First-principles data

crystal	space group	functional	result
Co5PdGe3	Amm2	HSE06	theoretical electronic band gap 0.0 eV
BAlPSb	P-4m2	r2SCAN	elastic Debye temperature θD 414.0 K